{"compound": "a free-standing (201) film of 8 cation layers cut from antipolar orthorhombic (Pbca) Hf0.5Zr0.5O2", "system": "indexed on a 10.0 × 5.2 × 5.1 Å cell, Hf and Zr in alternate planes, with 6 H2O taken up on each face per 75 Å² cell", "method": "r2SCAN+rVV10", "remark": "not checked against measurements; some molecules are loosely bound and turn easily; sensitive to the arrangement of H", "mean Bader charge of H2O bound to no cations (at the face with the lower vacuum level) [e]": 0.01, "average bond length of 1-fold cation-coordinated H2O at the termination with the lower vacuum level [Å]": 2.26, "atoms-in-molecules (AIM) charge averaged over H2O species bonded to 1 cation on the face with the lower-lying vacuum level [e]": 0.01}